DFT results

When Ta2NbVO10 (Pm) is calculated with GGA-PBE (remark: doubtful: it includes the strain energy of another functional's geometry), the mixing energy relative to TaNbO5 and TaVO5 in the P2/m structure is 15.96 meV/atom.